Simulation summary

## c-[CCHCHCHCH] adsorbed on NiAl(100) with Al termination
rev-vdW-DF2 results
minimum adsorbate–surface C–Al distance: 2.01 Å
max. C-C bond length (adsorbate): 1.45 Å
longest intra-adsorbate C-H bond length: 1.10 Å

## CHCOH adsorbed on Al/Ru-terminated RuAl(110)
rev-vdW-DF2 results
minimum adsorbate–surface C–Al distance: 2.09 Å
minimum adsorbate–surface C–Ru distance: 2.16 Å
C–H bond length in the adsorbate: 1.10 Å
d(C–C) in the adsorbate: 1.40 Å
C–O bond length in the adsorbate: 1.38 Å
O–H bond length in the adsorbate: 0.98 Å